Simulation summary

PBEsol+D3(BJ) gives NpAsS (100) (P4/nmm, No. 129) (slab thickness = 9.5 Å) (remark: doubtful: it includes the strain energy of another functional's geometry) an E_surf of 1.99 J m-2.